First-principles data

Cu1 Mn2 O12 P3 (space group P-1), element: Mn by PBEsol+U+V → mean linear-response U 7.85 eV, average metal–ligand intersite Hubbard V from linear response 1.48 eV, PBEsol+U+V d-orbital weight at the VBM 4 %